{"formula": "threefold-coordinated Ga with a dangling bond, bonded to two As and one O, near the interface of Al2O3 on the Ga-terminated GaAs(001) surface", "case": "0.8 Å into the GaAs from interface 1, the upper cation-terminated (001) face of GaAs against Al2O3, total charge 0, reaction: Ga-H → bare Ga + H in a nearby bond", "xc": "DFT-r2SCAN", "remark": "one path at one site in one model; the bonds that change differ from those named; not checked against measurements", "reaction energy [eV]": 1.46}
{"formula": "Li adatom on a freestanding 2H-WS2 monolayer", "xc": "r2SCAN+rVV10", "remark": "depends on the cell's size; not checked against measurements", "binding energy of the free neutral atom to the sheet (positive if bound) [eV]": 1.57}
{"formula": "an adlayer of C2H4 on Si-terminated IrSi(011) (axes b < a < c)", "case": "1.57 nm² cell", "xc": "RPBE//rev-vdW-DF2", "remark": "not checked against measurements", "average binding energy per adsorbate at 0.6 per nm², with negative meaning bound [eV]": -0.47, "average binding energy per adsorbate at 4.4 per nm², with negative meaning bound [eV]": -0.51, "average binding energy per adsorbate at 5.1 per nm², with negative meaning bound [eV]": -0.51}
{"formula": "the aqueous cleavage of the Si-C bond of SiF-CH2 at a corner of the cage Si4(CH2)6, whose other corners bear H (a cluster model of SiC) by F⁻", "case": "3 further explicit waters, etchant at 1 mol/L, associative path", "xc": "ωB97M-V/SMD//B3LYP-D4", "remark": "this method missed its lab check", "maximum Gibbs energy rise from the reactants or any minimum to a later transition state at 25 °C [kJ/mol]": 164.7, "log10 of the Eyring rate constant per bond (s⁻¹) at 25 °C and 1 M etchant": -16.1, "log_10 of the second-order transition-state theory rate constant per bond in M⁻¹ s⁻¹ (25 °C, dilute limit)": -16.1}
{"formula": "OH-terminated amorphous HfO2 (6.7 OH nm⁻²)", "case": "reaction [C6H13S]* + HfCl4 → Cl* + [C6H13S]HfCl3 at a full inhibitor layer of hexanethiol (bound by HexSH + OH* → C6H13S* + H2O; 4.2 per nm²), surface cell area 1.19 nm²", "xc": "optB88-vdW//r2SCAN+rVV10", "remark": "not checked against measurements; one patch of a glass that a learned potential made; other bonds change too; the separated products may be too high", "ΔE, separated reactants → separated products [eV]": 0.57}
{"formula": "reaction CH2FCN(g) + e⁻ → CH2F⁺(g) + CN⁻(g) + e⁻", "case": "parent molecule: fluoroacetonitrile", "xc": "CCSD(T)//ωB97X-D3(BJ)", "remark": "not checked against measurements", "0 K thermochemical threshold energy [eV]": 10.06}
{"formula": "NbSi2", "sg": "#180", "case": "O substituting for Si in an off-center position", "xc": "RPBE + defect scattering theory", "remark": "not checked against measurements", "orientationally averaged specific residual resistivity (dilute limit) [μΩ cm per at.%]": 71.0}
{"formula": "Cl/Si(100)-(2×1) (1 ML, one Cl per dimer atom)", "case": "surface Si atom (bonded to Cl and 2 Si, and to N of the adsorbate; 1.5 Å below the adsorbate-free surface's top heavy atom) beside reacted NF3 (split into N (on Si) and 3 × F (on Si)), surface coverage 0.85 nm⁻²", "xc": "r2SCAN ΔSCF on r2SCAN+rVV10 geometries", "remark": "other products may be lower", "Si 2p3/2 BE (vs. E_vac of the adsorbate-free surface, one-point calibration to experiment) [eV]": 105.77, "ΔEB(Si 2p3/2) relative to the substrate line [eV]": 0.84, "Si 2p3/2 XPS shift due to initial-state effects, measured from the substrate's own peak [eV]": 0.32, "Si 2p3/2 XPS shift due to final-state effects, measured from the substrate's own peak [eV]": 0.52}
{"formula": "single gas-phase pair of neutral O and Mg atoms", "case": "lowest-energy spin-unrestricted solution found", "xc": "scalar-relativistic r2SCAN", "remark": "spin-contaminated, so the true ground state's may differ", "difference between the numbers of majority- and minority-spin electrons at 1.5 Å": 0.00}
{"formula": "a single Ru adatom on W(110) with Ir in a quarter of its top layer", "xc": "DFT-PBEsol", "remark": "not checked against measurements; the added element's arrangement is assumed", "adatom migration barrier for hopping in the most favourable direction [eV]": 1.017}
{"formula": "Ruddlesden-Popper phase Sr5Ti4O13", "case": "(001) film at +2% biaxial strain, space group Cmc21", "xc": "r2SCAN+rVV10", "remark": "not checked against measurements", "calculated band gap [eV]": 2.4}
{"formula": "amorphous InGaZnO4 with a surface OH density of 6.9 nm⁻²", "case": "Cl atom (bonded to Ga of the surface) of reacted MoO2Cl2 (split into ClMoO2 (on O) and Cl (on Ga)), surface coverage 0.86 nm⁻²", "xc": "PBEsol ΔSCF on r2SCAN+rVV10 geometries", "remark": "not checked against measurements; one small patch, and a learned potential made the glass; the surface is metastable, as it has a lower form; other products may be lower", "Cl 2p3/2 CLS vs. Mo-bonded Cl in gas-phase MoO2Cl2 [eV]": -3.13}
{"formula": "OH-terminated amorphous Al2O3 (7.2 OH nm⁻²)", "case": "reaction [C6H5N]H* + MoO2Br2 → [C6H5N]MoO2Br* + HBr at a full inhibitor layer of aniline (bound by aniline + OH* → C6H6N* + H2O; 4.5 per nm²), less one molecule per cell,, surface cell area 1.11 nm²", "xc": "HSE06-D3(BJ)//r2SCAN+rVV10", "remark": "not checked against measurements; one patch of a glass that a learned potential made; the slab has a lower form", "TS energy relative to separated reactants [eV]": 0.28, "activation energy from the adsorbed state [eV]": 1.17, "adsorbed-product state energy with respect to the isolated reactants [eV]": -0.23, "ΔE, separated reactants → separated products [eV]": -0.11}
{"formula": "non-crystalline In–Ga–Zn oxide with [In]:[Ga]:[Zn] = 3:2:1", "case": "O atom (bonded to 1 In, 2 Ga and 1 Zn; 3.18 Å from the defect) at an O vacancy (charge 0; the missing O was bonded to 2 In and 2 Ga; nearest metals In at 1.9 Å, Ga at 2.2 Å, In at 2.3 Å, Ga at 2.4 Å and In at 2.9 Å)", "xc": "LAK on r2SCAN geometries", "remark": "such values missed their lab check; a learned potential made the glass", "C_Q (e²qQ/h) of ¹⁷O [MHz]": 3.01}
{"formula": "B-Ta2O5", "case": "Ta-site Cd, best-case growth conditions for incorporation, μ_Cd = -2.02 eV and μ_Ta = -8.07 eV with the elemental standard states as zero", "xc": "r2SCAN with HSE06 band edges + a polaron self-interaction correction", "remark": "not checked against measurements", "defect formation energy ΔHD,q (q = -2, EF = EV) [eV]": 8.40}
{"formula": "RhO(CH2CHCH2)_ads on rhodium (211)", "xc": "optB88-vdW//rev-vdW-DF2", "remark": "the same calculation in rev-vdW-DF2 missed its lab check", "formation energy ΔEf with respect to solid rhodium and gaseous CH4, H2O and H2 [eV]": 2.02}